Simulation summary

compound & symmetry & case & theory & remark & result \\
\hline
ordered Mg0.5Zn0.5Cl2 & C2/m, No. 12 & sheet, 1-layer-thick film & PBEsol+D3 & - & conduction band minimum below the vacuum level 3.35 eV \\
ordered Sc0.6In0.4N & Immm, No. 71 & - & DFT (PBE) & doubtful: it includes the strain energy of another functional's geometry & formation energy per atom -0.95 eV per atom \\
MoSSe & P63mc & sheet, 1 layer & r²SCAN+rVV10 & - & electron effective mass 0.53 m0 \\
In2Si2O7 & C2/m, No. 12 & - & DFT (PBE) & doubtful & hole effective mass m_h* harmonically averaged over directions 2.057 m0 \\
MgZrRuGa & F-43m, No. 216 & - & DFT (PBE) & - & electronic density of states near the Fermi level (within about 0.2 eV) 0.618 states/eV per atom; mean Fermi speed 4.369 10⁵ m/s \\
PbNCSCl & P21/m, No. 11 & - & rev-vdW-DF2 & - & volumetric mass density 4.829 g/cm3; average nearest-neighbor distance ⟨d_NN⟩ 1.934 Å; lattice constant a 5.726 Å; b-axis lattice constant 4.200 Å; unit-cell parameter c 8.741 Å; lattice angle β of the conventional cell 100.3 ° \\
Cd2MgSeTe2 & P3m1 & - & PET-OMAD-S (machine-learned potential) & - & bulk elastic modulus 41 GPa \\
PtSSe & P21/m, No. 11 & sheet, 1-layer-thick film & rev-vdW-DF2 & - & valence band maximum below the vacuum level 6.09 eV \\
PbFCl-type BaHCl & - & neutral interstitial hydrogen, 24-atom supercell & DFT (PBE) & - & net magnetic moment of the simulation cell (spin only) 1 Bohr magnetons; maximum site-projected spin moment 0.088 Bohr magnetons \\
InGaAlSb3 & Imm2 & (100) surface, 11.1 Å film & HSE06@PBE & - & theoretical E_g 1.02 eV \\
WMoS2Te2 & P-6m2, No. 187 & neutral molybdenum on the tellurium site, -1.6% biaxial strain in the (0001) plane of the ordered structure, 24-atom supercell & r²SCAN+rVV10 & doubtful: the moment doesn't fit the electron count, so bands are partly filled on this k-mesh & net magnetic moment of the simulation cell (spin only) 1.692 Bohr magnetons; maximum site-projected spin moment 1.040 Bohr magnetons \\
RuPd & P4/mmm, No. 123 & - & DFT (PBEsol) & - & speed of sound (shear waves, polycrystal) 3.234 km s⁻¹; Θ_D (elastic) 446.7 K \\
Li3AlGa2O6 & C2/m & - & DFT (PBEsol) & - & average volume per atom 8.1 Å^3/atom \\
MoTeSe & - & sheet & SCAN & doubtful & conduction band minimum below the vacuum level 3.99 eV \\
Ru2GaP & P21, No. 4 & - & DFT (PBE) & - & lowest zone-center optical phonon frequency (negative if imaginary) 128.2 cm⁻¹ \\
CoCuAl & F-43m, No. 216 & (110) slab, 3.9 Å thick film & r2SCAN meta-GGA & doubtful & work function 4.29 eV \\
FeCo2Ni2 & I4/mmm, No. 139 & (110) slab, 7.0 Å thick film & DFT (PBE) & - & electronic density of states near the Fermi level (within about 0.2 eV) 1.236 states/eV per atom; near-E_F spin polarization -73.68 %; maximum site-projected spin moment 2.929 Bohr magnetons \\
KLaTi2O6 & I-42m, No. 121 & (100) slab, 11.1 Å thick film & DFT (PBE) & - & conduction band minimum below the vacuum level 3.56 eV \\
ZnGeAs2 & R3m, No. 160 & neutral interstitial lithium atom, 28-atom host supercell, chemical potentials taken from the elemental phases & DFT (PBE) & doubtful: it includes the strain energy of another functional's geometry & E_form -0.62 eV \\
ordered Hf0.5Zr0.5O2 & Pc, No. 7 & (010) slab, 5.0 Å thick film & HSE06@PBE & - & conduction band minimum below the vacuum level 3.20 eV \\
Ca2Ti2MnO8 & C2/m, No. 12 & - & r2SCAN meta-GGA & - & maximum site-projected spin moment 2.503 Bohr magnetons \\
NbSiC2 & P3m1, No. 156 & scandium replacing niobium (site 2 of 2), site fraction 1/8 & r²SCAN+D3(BJ)-ATM & - & substitution energy E_sub -0.13 eV \\
Li2TaNbO6 & R3, No. 146 & - & MACE-MPA-0 (machine-learned potential) & - & bulk elastic modulus 106 GPa \\
BaSrZrTiO6 & Pmmm, No. 47 & - & rSCAN & doubtful: it includes the strain energy of another functional's geometry & formation energy per atom -3.51 eV per atom \\
NbNiSi & P42/mmc, No. 131 & - & DFT (PBE) & - & theoretical E_g 0.00 eV \\
T2-MgAl2C2 & P-3m1, No. 164 & (10-11) slab, 10.5 Å thick film & HSE06@PBE & - & theoretical minimum direct energy gap 2.531 eV \\
Sr2N & R-3m, No. 166 & - & DFT (PBE) & - & electronic density of states near the Fermi level (within about 0.2 eV) 0.321 states/eV per atom; mean Fermi speed 4.651 10⁵ m/s \\
L10 TiAl & - & neutral titanium on the aluminum site, 32-atom supercell & DFT (PBE) & - & electronic density of states near the Fermi level (within about 0.4 eV) 0.946 states/eV per atom \\
GeCr2SiTe6 & R3 & - & DFT-LDA & - & formation energy per atom -0.04 eV per atom \\
tetragonal WSi2 & I4/mmm, No. 139 & (001) slab, 11.7 Å thick film & DFT-LDA & - & electronic density of states near the Fermi level (within about 0.2 eV) 0.508 states/eV per atom \\
ordered Sn0.5Ge0.5S2 & P-3m1, No. 164 & - & rev-vdW-DF2 & - & lattice constant a 3.563 Å; unit-cell parameter c 11.65 Å \\
Al3Sb2P & I-4m2, No. 119 & (100) slab, 10.6 Å thick film & RPBE & - & theoretical minimum direct energy gap 0.914 eV \\